Within PBEsol on HSE06 geometries, the Cu_i–Sn_Hf pair in monoclinic hafnium oxide [P21/c, #14] (charge 0, spin 1/2, about C1 symmetry, nucleus: Hf with 7 O at 2.02 to 2.26 Å, 3.91 Å from the atom with the most spin) (remark: hardly checked against measurements for such a metal; this charge is never the stable one; the isotropic part lacks core polarization) is found to have an isotropic hyperfine coupling constant of ¹⁷⁷Hf of 6.60 MHz and a dipolar ¹⁷⁷Hf hyperfine coupling constant T (A∥ = a_iso + 2T) of 0.91 MHz.